First-principles data

Formula; Case; Functional; Remark; Barrier to hop into a neighbouring W vacancy [eV]
Re on W's site in amorphous W4N; mean over sites; DFT-r2SCAN; "not checked against measurements; a learned potential made the glass; sites were chosen for an easy hop of the host's atom"; 1.00
substitutional Au on the W site in amorphous Ru46W28N26; mean of the per-site values; PBEsol on r²SCAN geometries; "not checked against measurements; a learned potential made the glass; only 2 sites gave a value; sites were chosen for an easy hop of the host's atom"; 1.22